Relaxed structures from a DFT study of these cases, among others:
- the reaction 1/2 O2(g) → O(surface) on Si0.5Ge0.5(100)-(2×1), with one Cl on each dimer atom, after adsorbing 0.8 O per nm²
- the reaction O(g) → O(surface) on Si0.5Ge0.5(100)-(2×1), with one Cl on each dimer atom, after adsorbing 0.8 O per nm²
- the reaction H2O(g) → O(surface) + H2(g) on Si0.5Ge0.5(100)-(2×1), with one Cl on each dimer atom, after adsorbing 0.8 O per nm²
- the removal of one surface atom as SiCl(g) on Si0.5Ge0.5(100)-(2×1), with one Cl on each dimer atom, after adsorbing 0.8 O per nm²
- the removal of one surface atom as SiO(g) on Si0.5Ge0.5(100)-(2×1), with one Cl on each dimer atom, after adsorbing 0.8 O per nm²
- the removal of one surface atom as GeO(g) on Si0.5Ge0.5(100)-(2×1), with one Cl on each dimer atom, after adsorbing 0.8 O per nm²
- the reaction 1/2 O2(g) → O(surface) on Si0.5Ge0.5(100)-(2×1), with one Cl on each dimer atom, after adsorbing 1.6 O per nm²
- the reaction O(g) → O(surface) on Si0.5Ge0.5(100)-(2×1), with one Cl on each dimer atom, after adsorbing 1.6 O per nm²

They can include metastable forms and reference structures, such as a clean host or a free molecule. Learned potentials proposed many of the starting structures, and made any amorphous part.

The surface at one coverage (Cl8Ge28H16OSi28), relaxed in r2SCAN+rVV10 with the first 32 atoms held:
81
Lattice="11.0667 0 0 0 11.0667 0 0 0 31" pbc="T T F"
H 3.596 0.844 2.008
H 9.13 0.837 2.006
H 4.705 1.918 2.013
H 10.255 1.961 2.027
H 0.814 3.578 2.035
H 6.37 3.603 2.013
H 1.926 4.693 2.019
H 7.489 4.716 2.039
H 9.122 6.337 2.039
H 3.593 6.367 2
H 4.722 7.495 2.027
H 10.248 7.492 2.04
H 0.82 9.111 2.042
H 6.348 9.117 2.04
H 1.931 10.231 2.012
H 7.464 10.232 2.009
Ge 2.767 0 2.954
Ge 8.3 0 2.954
Si 0 2.767 2.954
Ge 5.533 2.767 2.954
Ge 2.767 5.533 2.954
Si 8.3 5.533 2.954
Si 0 8.3 2.954
Si 5.533 8.3 2.954
Si 1.383 1.383 4.337
Ge 6.917 1.383 4.337
Si 4.15 4.15 4.337
Ge 9.683 4.15 4.337
Si 1.383 6.917 4.337
Si 6.917 6.917 4.337
Ge 4.15 9.683 4.337
Ge 9.683 9.683 4.337
Si 2.723 2.806 5.672
Si 0.046 5.514 5.709
Ge 5.538 5.528 5.718
Ge 2.762 8.269 5.735
Si 8.264 8.297 5.675
Si 5.542 11.06 5.699
Ge 0 0.046 5.758
Ge 8.323 2.75 5.785
Ge 4.112 1.384 6.991
Ge 9.643 6.889 7.001
Si 1.403 9.691 7.042
Si 1.374 4.128 7.138
Si 6.918 4.157 7.08
Ge 6.924 9.691 7.116
Si 9.716 1.415 7.215
Ge 4.179 6.917 7.218
Ge 5.532 2.755 8.397
Si 8.241 5.544 8.402
Ge 0.001 8.309 8.352
Si 2.758 11.049 8.363
Si 0.019 2.781 8.583
Ge 2.758 5.475 8.618
Si 5.557 8.36 8.578
Ge 8.35 11.061 8.6
Si 1.412 1.274 9.809
Si 7.049 7.025 9.822
Si 4.105 9.763 9.821
Ge 6.836 1.377 9.934
Ge 9.617 4.242 9.89
Ge 1.299 6.945 9.909
Si 9.835 9.669 9.868
Ge 4.177 4.009 9.986
O 6.197 6.285 11.023
Si 5.005 0.414 11.132
Ge 3.22 2.098 11.11
Ge 8.898 7.866 11.069
Ge 2.272 8.851 11.07
Si 0.522 10.591 11.081
Ge 7.787 3.234 11.192
Si 10.547 6.055 11.156
Si 5.874 4.758 11.477
Cl 0.011 11.029 13.012
Cl 2.57 2.572 13.118
Cl 8.492 2.605 13.139
Cl 10.997 5.566 13.089
Cl 2.82 8.329 13.097
Cl 8.205 8.322 13.065
Cl 5.487 10.98 13.055
Cl 5.373 4.763 13.44

The surface at one coverage (Cl8Ge28H16O2Si28), relaxed in r2SCAN+rVV10 with the first 32 atoms held:
82
Lattice="11.0667 0 0 0 11.0667 0 0 0 31" pbc="T T F"
H 3.596 0.844 2.008
H 9.13 0.837 2.006
H 4.705 1.918 2.013
H 10.255 1.961 2.027
H 0.814 3.578 2.035
H 6.37 3.603 2.013
H 1.926 4.693 2.019
H 7.489 4.716 2.039
H 9.122 6.337 2.039
H 3.593 6.367 2
H 4.722 7.495 2.027
H 10.248 7.492 2.04
H 0.82 9.111 2.042
H 6.348 9.117 2.04
H 1.931 10.231 2.012
H 7.464 10.232 2.009
Ge 2.767 0 2.954
Ge 8.3 0 2.954
Si 0 2.767 2.954
Ge 5.533 2.767 2.954
Ge 2.767 5.533 2.954
Si 8.3 5.533 2.954
Si 0 8.3 2.954
Si 5.533 8.3 2.954
Si 1.383 1.383 4.337
Ge 6.917 1.383 4.337
Si 4.15 4.15 4.337
Ge 9.683 4.15 4.337
Si 1.383 6.917 4.337
Si 6.917 6.917 4.337
Ge 4.15 9.683 4.337
Ge 9.683 9.683 4.337
Si 5.536 0.009 5.696
Si 2.731 2.804 5.666
Si 0.036 5.517 5.713
Ge 5.538 5.529 5.718
Ge 2.761 8.267 5.737
Si 8.27 8.29 5.671
Ge 0.002 0.043 5.757
Ge 8.325 2.747 5.787
Ge 4.117 1.4 7.008
Ge 9.625 6.88 7.027
Si 1.401 9.688 7.046
Si 1.383 4.127 7.114
Si 6.921 4.157 7.079
Ge 6.933 9.704 7.078
Si 9.72 1.411 7.213
Ge 4.178 6.913 7.218
Ge 5.537 2.787 8.421
Si 8.21 5.532 8.438
Ge 11.062 8.307 8.36
Si 2.756 11.053 8.361
Si 5.573 8.387 8.526
Si 0.049 2.772 8.556
Ge 2.754 5.454 8.607
Ge 8.358 11.04 8.587
Si 1.404 1.258 9.82
Si 6.997 7.049 9.825
Si 4.121 9.761 9.791
Ge 6.816 1.337 9.902
Ge 9.68 4.244 9.85
Ge 1.306 6.931 9.895
Si 9.82 9.647 9.89
Ge 4.159 4.021 10.007
O 5.963 6.474 10.963
Ge 2.3 8.831 11.029
Si 4.995 0.403 11.128
Ge 3.213 2.089 11.112
Ge 8.875 7.829 11.08
Si 0.541 10.546 11.082
Ge 8.08 2.969 11.179
Si 10.562 6.049 11.156
Si 5.592 5.03 11.604
O 6.925 4.164 11.84
Cl 8.959 2.154 12.954
Cl 5.516 10.969 13.038
Cl 2.587 2.499 13.14
Cl 11.018 5.527 13.077
Cl 8.211 8.285 13.086
Cl 2.833 8.385 13.072
Cl 0.187 10.822 13.074
Cl 4.675 5.35 13.374

The surface at one coverage (Cl8Ge28H16O4Si28), relaxed in r2SCAN+rVV10 with the first 32 atoms held:
84
Lattice="11.0667 0 0 0 11.0667 0 0 0 31" pbc="T T F"
H 3.596 0.844 2.008
H 9.13 0.837 2.006
H 4.705 1.918 2.013
H 10.255 1.961 2.027
H 0.814 3.578 2.035
H 6.37 3.603 2.013
H 1.926 4.693 2.019
H 7.489 4.716 2.039
H 9.122 6.337 2.039
H 3.593 6.367 2
H 4.722 7.495 2.027
H 10.248 7.492 2.04
H 0.82 9.111 2.042
H 6.348 9.117 2.04
H 1.931 10.231 2.012
H 7.464 10.232 2.009
Ge 2.767 0 2.954
Ge 8.3 0 2.954
Si 0 2.767 2.954
Ge 5.533 2.767 2.954
Ge 2.767 5.533 2.954
Si 8.3 5.533 2.954
Si 0 8.3 2.954
Si 5.533 8.3 2.954
Si 1.383 1.383 4.337
Ge 6.917 1.383 4.337
Si 4.15 4.15 4.337
Ge 9.683 4.15 4.337
Si 1.383 6.917 4.337
Si 6.917 6.917 4.337
Ge 4.15 9.683 4.337
Ge 9.683 9.683 4.337
Si 2.72 2.801 5.682
Si 0.04 5.523 5.701
Ge 5.525 5.53 5.704
Ge 2.777 8.243 5.715
Si 8.255 8.316 5.665
Si 5.524 11.062 5.723
Ge 0.024 0.042 5.763
Ge 8.36 2.729 5.794
Ge 4.076 1.371 7.041
Si 6.917 4.15 7.023
Ge 9.655 6.932 6.973
Si 1.421 9.648 7.014
Si 1.365 4.142 7.129
Ge 6.9 9.669 7.139
Ge 4.163 6.904 7.226
Si 9.779 1.405 7.254
Si 8.143 5.656 8.281
Ge 5.546 2.774 8.371
Ge 0 8.335 8.37
Si 2.82 10.894 8.38
Si 10.957 2.991 8.602
Ge 2.724 5.482 8.628
Si 5.534 8.315 8.625
Ge 8.365 11.046 8.566
O 1.709 0.504 9.399
Ge 9.491 4.421 9.722
Si 6.891 6.847 9.834
Ge 6.909 1.41 9.867
Ge 1.288 6.981 9.928
Si 9.652 9.523 9.862
Si 4.167 9.742 9.895
Ge 4.3 4.147 9.953
O 0.564 2.605 10.076
Si 1.612 1.529 10.665
O 10.495 10.274 11.043
Si 5.184 0.415 11.14
Ge 7.793 3.33 11.058
Si 6.098 5.091 11.14
Si 10.499 6.061 11.108
Ge 8.711 7.72 11.055
Ge 2.41 8.732 11.217
Ge 3.674 2.304 11.356
O 1.141 0.751 12.011
Si 0.703 10.255 12.044
Cl 3.317 7.797 12.949
Cl 8.443 2.779 13.043
Cl 10.971 5.46 13.004
Cl 8.163 8.341 13.049
Cl 5.7 10.87 13.02
Cl 5.831 5.535 13.113
Cl 3.465 2.82 13.441
Cl 0.247 9.713 13.927

The surface at one coverage (Cl8Ge28H16O8Si28), relaxed in r2SCAN+rVV10 with the first 32 atoms held:
88
Lattice="11.0667 0 0 0 11.0667 0 0 0 31" pbc="T T F"
H 3.596 0.844 2.008
H 9.13 0.837 2.006
H 4.705 1.918 2.013
H 10.255 1.961 2.027
H 0.814 3.578 2.035
H 6.37 3.603 2.013
H 1.926 4.693 2.019
H 7.489 4.716 2.039
H 9.122 6.337 2.039
H 3.593 6.367 2
H 4.722 7.495 2.027
H 10.248 7.492 2.04
H 0.82 9.111 2.042
H 6.348 9.117 2.04
H 1.931 10.231 2.012
H 7.464 10.232 2.009
Ge 2.767 0 2.954
Ge 8.3 0 2.954
Si 0 2.767 2.954
Ge 5.533 2.767 2.954
Ge 2.767 5.533 2.954
Si 8.3 5.533 2.954
Si 0 8.3 2.954
Si 5.533 8.3 2.954
Si 1.383 1.383 4.337
Ge 6.917 1.383 4.337
Si 4.15 4.15 4.337
Ge 9.683 4.15 4.337
Si 1.383 6.917 4.337
Si 6.917 6.917 4.337
Ge 4.15 9.683 4.337
Ge 9.683 9.683 4.337
Si 5.522 0.008 5.732
Ge 11.062 0.03 5.741
Si 2.734 2.813 5.664
Si 0.079 5.517 5.689
Ge 5.551 5.527 5.717
Si 8.266 8.29 5.687
Ge 8.369 2.68 5.757
Ge 2.729 8.292 5.761
Si 6.954 4.079 6.988
Ge 9.706 6.892 6.98
Ge 4.083 1.428 7.052
Si 1.425 4.159 7.121
Si 1.322 9.695 7.1
Ge 6.911 9.68 7.132
Si 9.762 1.376 7.232
Ge 4.179 6.934 7.201
Si 8.38 5.394 8.239
Si 2.519 0.157 8.375
Ge 5.555 2.826 8.431
Si 0.053 2.841 8.531
Ge 11.015 8.302 8.473
Si 5.289 8.579 8.537
Ge 2.802 5.509 8.636
Ge 8.373 11.019 8.602
O 7.25 6.274 9.049
Si 3.911 10.001 9.693
Ge 9.676 4.222 9.833
Ge 6.876 1.369 9.868
Si 1.453 1.571 9.917
Ge 1.3 6.921 9.937
Si 9.461 9.353 9.948
O 5.791 8.037 10.03
Ge 4.389 4.246 10.082
Si 7.141 7.234 10.334
O 8.381 8.23 10.418
Si 5.051 0.451 11.041
O 0.515 0.844 11.042
Ge 3.426 2.255 11.149
Ge 7.909 3.145 11.141
Ge 2.64 8.563 11.114
Si 10.89 5.66 11.303
O 10.117 9.847 11.334
Si 6.192 4.795 11.632
O 6.948 6.282 11.643
Si 0.313 10.613 12
O 1.614 9.681 12.051
O 9.932 6.589 12.206
Cl 0.969 4.454 12.5
Cl 3.759 7.513 12.637
Cl 5.556 10.778 12.878
Cl 8.7 2.533 13.065
Cl 2.93 2.127 13.262
Cl 5.54 4.516 13.54
Ge 8.784 6.397 13.624
Cl 8.266 8.509 13.844
Cl 10.936 0.081 13.884

The surface at one coverage (Cl8Ge28H16O8Si28), relaxed in r2SCAN+rVV10 with the first 32 atoms held:
88
Lattice="11.0667 0 0 0 11.0667 0 0 0 31" pbc="T T F"
H 3.596 0.844 2.008
H 9.13 0.837 2.006
H 4.705 1.918 2.013
H 10.255 1.961 2.027
H 0.814 3.578 2.035
H 6.37 3.603 2.013
H 1.926 4.693 2.019
H 7.489 4.716 2.039
H 9.122 6.337 2.039
H 3.593 6.367 2
H 4.722 7.495 2.027
H 10.248 7.492 2.04
H 0.82 9.111 2.042
H 6.348 9.117 2.04
H 1.931 10.231 2.012
H 7.464 10.232 2.009
Ge 2.767 0 2.954
Ge 8.3 0 2.954
Si 0 2.767 2.954
Ge 5.533 2.767 2.954
Ge 2.767 5.533 2.954
Si 8.3 5.533 2.954
Si 0 8.3 2.954
Si 5.533 8.3 2.954
Si 1.383 1.383 4.337
Ge 6.917 1.383 4.337
Si 4.15 4.15 4.337
Ge 9.683 4.15 4.337
Si 1.383 6.917 4.337
Si 6.917 6.917 4.337
Ge 4.15 9.683 4.337
Ge 9.683 9.683 4.337
Si 2.764 2.769 5.647
Si 8.352 8.262 5.609
Si 5.535 0.016 5.731
Ge 5.549 5.46 5.706
Ge 2.733 8.292 5.708
Ge 11.062 0.029 5.804
Ge 8.239 2.859 5.815
Si 11.051 5.549 5.753
Si 1.408 4.119 7.005
Ge 7.028 9.643 6.951
Ge 4.09 1.389 7.111
Si 9.581 1.439 7.14
Ge 4.172 6.899 7.06
Si 1.417 9.642 7.134
Ge 9.595 6.959 7.181
Si 6.841 4.198 7.319
Si 0.19 2.569 8.301
Si 5.868 8.051 8.26
Ge 2.8 5.445 8.441
Si 7.618 6.208 8.429
Si 2.861 10.892 8.483
Ge 0.03 8.36 8.622
Ge 8.322 11.017 8.556
Ge 5.458 2.673 8.721
Cl 10.192 4.036 9.561
Si 4.641 9.644 9.606
Ge 6.277 0.552 9.864
Ge 1.2 1.037 9.877
Ge 1.531 6.895 9.95
Ge 10.258 10.266 9.948
O 8.061 5.951 9.988
Ge 3.956 4.063 10.101
Ge 3.489 8.019 11.076
Ge 0.733 4.869 11.283
Si 4.697 5.952 11.546
Si 7.825 6.492 11.488
Ge 2.238 2.838 11.599
O 8.322 8.03 11.574
Cl 8.603 2.253 11.833
O 6.26 6.327 11.843
Si 9.155 9.398 11.897
Si 7.229 0.738 12.018
O 8.04 10.461 12.441
O 8.685 5.566 12.495
Cl 2.512 10.936 12.978
Si 10.19 5.324 13.052
O 10.235 9.113 13.073
Si 2.906 8.931 13.19
Cl 3.868 5.377 13.375
Cl 5.935 1.209 13.514
O 1.58 8.26 13.823
O 10.649 6.634 13.875
Si 11.061 8.172 14.089
Cl 10.196 3.8 14.4
Cl 4.452 8.767 14.511
Cl 10.661 8.73 15.984

The surface at one coverage (Cl8Ge28H16O16Si28), relaxed in r2SCAN+rVV10 with the first 32 atoms held:
96
Lattice="11.0667 0 0 0 11.0667 0 0 0 31" pbc="T T F"
H 3.596 0.844 2.008
H 9.13 0.837 2.006
H 4.705 1.918 2.013
H 10.255 1.961 2.027
H 0.814 3.578 2.035
H 6.37 3.603 2.013
H 1.926 4.693 2.019
H 7.489 4.716 2.039
H 9.122 6.337 2.039
H 3.593 6.367 2
H 4.722 7.495 2.027
H 10.248 7.492 2.04
H 0.82 9.111 2.042
H 6.348 9.117 2.04
H 1.931 10.231 2.012
H 7.464 10.232 2.009
Ge 2.767 0 2.954
Ge 8.3 0 2.954
Si 0 2.767 2.954
Ge 5.533 2.767 2.954
Ge 2.767 5.533 2.954
Si 8.3 5.533 2.954
Si 0 8.3 2.954
Si 5.533 8.3 2.954
Si 1.383 1.383 4.337
Ge 6.917 1.383 4.337
Si 4.15 4.15 4.337
Ge 9.683 4.15 4.337
Si 1.383 6.917 4.337
Si 6.917 6.917 4.337
Ge 4.15 9.683 4.337
Ge 9.683 9.683 4.337
Si 8.298 8.303 5.637
Ge 0.026 0.008 5.743
Si 2.792 2.79 5.707
Ge 8.283 2.854 5.72
Ge 5.538 5.458 5.738
Si 11.065 5.544 5.738
Si 5.492 11.054 5.704
Ge 2.765 8.241 5.781
Si 9.64 1.439 6.982
Ge 6.907 9.656 7.02
Si 1.369 4.124 7.06
Ge 9.576 6.927 7.116
Si 1.373 9.641 7.132
Ge 4.181 1.394 7.154
Si 6.936 4.149 7.214
Ge 4.207 6.854 7.247
Ge 8.027 0.335 8.337
Si 0.033 2.643 8.341
Si 6.112 7.822 8.345
Si 7.748 6.047 8.414
Si 2.879 10.888 8.437
Ge 6.157 2.227 8.49
Ge 10.8 8.527 8.539
Ge 2.641 5.5 8.608
O 4.093 9.991 9.07
Cl 9.996 3.958 9.504
O 2.007 0.341 9.731
Ge 9.739 10.401 9.843
Ge 1.115 7.069 9.938
O 5.895 8.343 9.911
Si 0.506 0.98 9.956
O 8.07 5.894 10.021
Ge 2.728 3.49 10.251
Si 4.721 9.343 10.429
Ge 5.168 3.159 10.548
O 5.921 4.72 11.003
Ge 2.958 8.029 11.28
Si 7.324 5.395 11.381
Ge 2.448 5.621 11.423
O 5.27 10.508 11.384
O 0.428 1.507 11.504
O 5.516 2.057 11.916
O 7.624 0.445 11.967
Si 8.823 10.416 12.06
Si 6.036 0.586 12.255
O 7.115 6.698 12.295
Cl 8.488 4.068 12.4
O 8.214 9.053 12.649
Si 0.344 0.694 12.915
O 1.568 10.713 12.95
O 9.978 11.011 13.037
Ge 1.884 8.998 13.189
Si 7.796 7.673 13.378
O 0.265 8.339 13.489
O 9.148 6.966 13.938
Cl 5.657 0.223 14.214
Cl 4.688 5.671 14.238
Cl 0.649 5.49 14.282
Cl 0.52 2.018 14.425
Si 10.65 7.225 14.428
O 6.768 7.957 14.579
Cl 2.925 8.931 15.104
Ge 5.455 7.277 15.591
Cl 10.628 7.803 16.371

The surface at one coverage (Cl8Ge28H16O16Si28), relaxed in r2SCAN+rVV10 with the first 32 atoms held:
96
Lattice="11.0667 0 0 0 11.0667 0 0 0 31" pbc="T T F"
H 3.596 0.844 2.008
H 9.13 0.837 2.006
H 4.705 1.918 2.013
H 10.255 1.961 2.027
H 0.814 3.578 2.035
H 6.37 3.603 2.013
H 1.926 4.693 2.019
H 7.489 4.716 2.039
H 9.122 6.337 2.039
H 3.593 6.367 2
H 4.722 7.495 2.027
H 10.248 7.492 2.04
H 0.82 9.111 2.042
H 6.348 9.117 2.04
H 1.931 10.231 2.012
H 7.464 10.232 2.009
Ge 2.767 0 2.954
Ge 8.3 0 2.954
Si 0 2.767 2.954
Ge 5.533 2.767 2.954
Ge 2.767 5.533 2.954
Si 8.3 5.533 2.954
Si 0 8.3 2.954
Si 5.533 8.3 2.954
Si 1.383 1.383 4.337
Ge 6.917 1.383 4.337
Si 4.15 4.15 4.337
Ge 9.683 4.15 4.337
Si 1.383 6.917 4.337
Si 6.917 6.917 4.337
Ge 4.15 9.683 4.337
Ge 9.683 9.683 4.337
Si 2.742 2.804 5.632
Si 5.531 0.009 5.685
Ge 5.53 5.499 5.687
Ge 2.683 8.332 5.731
Si 8.316 8.267 5.733
Ge 11.048 0.051 5.762
Ge 8.332 2.748 5.766
Si 0.072 5.513 5.75
Ge 4.04 1.344 6.964
Si 1.483 4.132 7.111
Si 6.87 4.057 7.068
Ge 4.12 6.932 7.067
Si 1.317 9.714 7.134
Ge 6.918 9.742 7.078
Si 9.718 1.442 7.202
Ge 9.708 6.827 7.175
O 6.968 7.01 8.335
Si 5.764 8.073 8.309
Si 2.718 0.014 8.412
Ge 5.388 2.727 8.41
Si 7.911 5.698 8.352
Si 0.219 2.677 8.469
Ge 8.301 0.058 8.569
Ge 2.919 5.483 8.594
Ge 11.036 8.357 8.574
O 3.821 10.13 9.187
Cl 10.266 3.993 9.71
Ge 6.491 1.109 9.868
O 7.758 5.269 9.93
Ge 1.605 7.095 9.883
O 5.344 8.244 9.883
Ge 1.632 1.438 9.97
Ge 9.686 9.791 10.018
Ge 4.362 4.139 10.105
Si 4.059 9.091 10.421
O 2.773 8.193 10.732
Si 6.63 4.675 10.925
O 0.687 6.307 11.156
Si 0.175 0.052 11.265
Cl 7.527 2.687 11.293
Ge 3.352 2.382 11.533
O 4.576 9.954 11.697
Si 8.468 9.09 11.937
Si 5.861 10.92 11.905
O 7.825 7.618 11.972
O 7.262 10.152 12.085
O 0.808 9.974 12.27
O 6.981 5.234 12.386
Cl 10.294 1.42 12.502
O 9.616 5.851 12.673
Si 0.151 6.153 12.669
Si 8.092 6.319 12.916
Ge 2.342 3.961 13.201
O 9.509 9.246 13.177
O 0.849 4.901 13.391
Cl 3.883 5.568 13.41
O 0.449 7.564 13.431
Si 0.046 9.12 13.448
Cl 5.638 0.942 13.597
O 7.772 6.539 14.469
Cl 5.517 8.563 14.663
Cl 2.387 2.911 15.088
Cl 0.495 9.912 15.238
Ge 6.277 6.656 15.474

The surface at one coverage (Cl8Ge28H16O24Si28), relaxed in r2SCAN+rVV10 with the first 32 atoms held:
104
Lattice="11.0667 0 0 0 11.0667 0 0 0 31" pbc="T T F"
H 3.596 0.844 2.008
H 9.13 0.837 2.006
H 4.705 1.918 2.013
H 10.255 1.961 2.027
H 0.814 3.578 2.035
H 6.37 3.603 2.013
H 1.926 4.693 2.019
H 7.489 4.716 2.039
H 9.122 6.337 2.039
H 3.593 6.367 2
H 4.722 7.495 2.027
H 10.248 7.492 2.04
H 0.82 9.111 2.042
H 6.348 9.117 2.04
H 1.931 10.231 2.012
H 7.464 10.232 2.009
Ge 2.767 0 2.954
Ge 8.3 0 2.954
Si 0 2.767 2.954
Ge 5.533 2.767 2.954
Ge 2.767 5.533 2.954
Si 8.3 5.533 2.954
Si 0 8.3 2.954
Si 5.533 8.3 2.954
Si 1.383 1.383 4.337
Ge 6.917 1.383 4.337
Si 4.15 4.15 4.337
Ge 9.683 4.15 4.337
Si 1.383 6.917 4.337
Si 6.917 6.917 4.337
Ge 4.15 9.683 4.337
Ge 9.683 9.683 4.337
Si 2.796 2.752 5.534
Ge 8.25 2.779 5.744
Ge 5.585 5.537 5.673
Si 5.533 11.063 5.716
Ge 10.986 0.088 5.788
Si 0.068 5.49 5.799
Ge 2.675 8.334 5.769
Si 8.306 8.283 5.751
Ge 4.164 1.484 6.96
Si 1.599 4.051 7.001
Si 6.787 4.037 7.092
Ge 4.109 6.861 7.07
Ge 6.831 9.638 7.138
Si 1.219 9.704 7.136
Si 9.405 1.316 7.206
Ge 9.697 6.878 7.213
O 1.021 2.766 7.888
O 7.856 4.516 8.274
Ge 3.367 4.919 8.337
O 1.896 10.605 8.326
Ge 5.122 3.134 8.439
Si 5.68 7.968 8.402
Ge 7.731 0.329 8.647
O 6.833 6.85 8.553
Ge 11.047 8.355 8.603
Si 10.762 2.409 8.741
Si 3.182 0.417 8.755
Si 8.173 6.003 8.822
O 4.326 10.502 9.349
Ge 9.394 9.894 9.592
Cl 10.457 4.213 9.739
O 5.168 8.195 9.943
O 2.704 1.345 10.014
O 0.075 1.426 10.004
Ge 6.72 2.301 10.295
O 8.428 6.073 10.421
Ge 1.521 7.666 10.461
Si 4.256 9.4 10.547
Ge 2.902 5.673 10.559
O 2.732 8.964 10.817
Si 1.414 1.585 10.949
O 5.514 1.383 11.305
O 9.298 9.557 11.308
Ge 1.832 3.826 11.719
O 6.153 5.593 11.661
Si 7.75 5.733 11.872
O 0.472 7.73 11.871
O 4.973 9.941 11.884
O 1.315 0.562 12.175
Si 5.782 0.205 12.357
O 7.379 11.024 12.377
Ge 4.572 5.829 12.467
Cl 8.465 3.956 12.572
Si 8.777 10.302 12.67
Cl 3.863 3.477 12.828
O 8.175 6.888 12.885
O 9.909 0.334 13.068
Si 0.403 0.085 13.442
Cl 0.622 4.404 13.396
Si 0.699 8.01 13.453
O 0.693 9.613 13.727
O 8.626 9.232 13.85
O 2.107 7.443 13.961
Si 8.868 7.65 14.142
Cl 5.162 0.663 14.226
O 10.469 7.38 14.202
Ge 3.368 6.484 14.818
Cl 0.907 1.187 15.053
Cl 6.222 4.895 15.098
Cl 5.003 8.211 15.12
O 8.195 7.25 15.53
Ge 6.729 6.713 16.421

The surface at one coverage (Cl8Ge28H16O24Si28), relaxed in r2SCAN+rVV10 with the first 32 atoms held:
104
Lattice="11.0667 0 0 0 11.0667 0 0 0 31" pbc="T T F"
H 3.596 0.844 2.008
H 9.13 0.837 2.006
H 4.705 1.918 2.013
H 10.255 1.961 2.027
H 0.814 3.578 2.035
H 6.37 3.603 2.013
H 1.926 4.693 2.019
H 7.489 4.716 2.039
H 9.122 6.337 2.039
H 3.593 6.367 2
H 4.722 7.495 2.027
H 10.248 7.492 2.04
H 0.82 9.111 2.042
H 6.348 9.117 2.04
H 1.931 10.231 2.012
H 7.464 10.232 2.009
Ge 2.767 0 2.954
Ge 8.3 0 2.954
Si 0 2.767 2.954
Ge 5.533 2.767 2.954
Ge 2.767 5.533 2.954
Si 8.3 5.533 2.954
Si 0 8.3 2.954
Si 5.533 8.3 2.954
Si 1.383 1.383 4.337
Ge 6.917 1.383 4.337
Si 4.15 4.15 4.337
Ge 9.683 4.15 4.337
Si 1.383 6.917 4.337
Si 6.917 6.917 4.337
Ge 4.15 9.683 4.337
Ge 9.683 9.683 4.337
Si 5.537 0.068 5.721
Si 2.782 2.717 5.67
Ge 5.532 5.491 5.737
Si 11.012 5.615 5.719
Ge 2.732 8.219 5.72
Si 8.326 8.33 5.699
Ge 8.3 2.759 5.788
Ge 0.062 11.057 5.768
Si 1.797 4.585 6.713
Ge 3.54 6.27 6.962
Ge 7.099 9.893 7.024
Si 9.809 1.462 7.111
Si 6.781 4.031 7.138
Si 1.451 9.611 7.11
Ge 4.099 1.314 7.202
Ge 9.689 7.076 7.243
O 10.909 2.448 7.856
O 7.668 4.802 8.304
O 1.509 4.341 8.38
O 6.419 7.132 8.438
Si 3.256 10.4 8.353
O 4.345 9.13 8.514
Ge 8.42 0.213 8.558
Ge 5.241 2.997 8.586
Si 7.88 6.362 8.664
Ge 0.225 8.31 8.686
Si 5.943 8.705 8.659
Si 0.682 3.098 9.062
Ge 2.981 5.822 9.348
Ge 6.658 1.452 9.722
O 1.782 2.116 9.711
O 2.656 10.713 9.835
Ge 10.022 10.015 9.891
O 5.366 0.254 10.168
O 8.258 6.494 10.241
O 6.372 8.934 10.225
O 0.089 0.288 10.285
Si 1.624 0.691 10.505
Cl 10.504 3.813 10.473
Ge 4.026 4.009 10.593
Ge 1.268 7.026 10.611
Si 5.651 10.076 11.167
O 7.196 1.94 11.357
Ge 5.188 5.965 11.6
O 9.559 9.572 11.551
Si 7.56 6.302 11.696
Ge 3.474 7.849 11.685
O 4.32 9.44 11.78
O 2.006 0.843 12.061
O 6.646 10.584 12.339
Si 7.328 0.972 12.639
Cl 8.267 4.608 12.597
O 7.941 7.524 12.657
O 8.884 0.696 12.975
Si 9.666 10.342 12.972
O 0.13 10.614 13.369
Si 1.567 0.247 13.507
Cl 1.047 5.134 13.778
Cl 5.11 5.375 13.947
Ge 2.732 8.462 14
Si 8.542 7.858 14.122
O 9.001 9.397 14.115
O 2.609 10.22 14.059
Cl 6.416 1.817 14.238
O 9.834 6.929 14.426
Cl 1.512 1.786 14.817
O 1.205 7.957 14.751
Si 0.276 6.652 14.896
O 7.383 7.572 15.212
Cl 4.227 8.339 15.743
Ge 6.097 6.565 15.883
Cl 0.245 6.067 16.841
